HSE12 run on PbAgAsS3 [#14], (001) facet, slab thickness = 3.6 Å finished: calculated electronic band gap = 2.66 eV
r²SCAN+SOC run on Ti4AuGaC2 [P-6m2], neutral C vacancy, 32-atom cell (remark: doubtful: the average over energy may be far from the value at the Fermi level itself, and can even change the other way) finished: near-Fermi-level density of states (DOS, window half-width ≈ 0.4 eV) = 0.599 states/eV per atom
HSEsol run on GdLiO2 [#62], (001) facet, slab thickness = 7.9 Å finished: electron affinity = 2.04 eV
HISS run on Au9Cu2Ag [Cmmm] finished: near-Fermi-level density of states (DOS, window half-width ≈ 0.4 eV) = 0.213 states/eV per atom, mixing enthalpy with respect to P4/mmm Au3Cu and P4/mmm Au3Ag = 15.06 meV atom⁻¹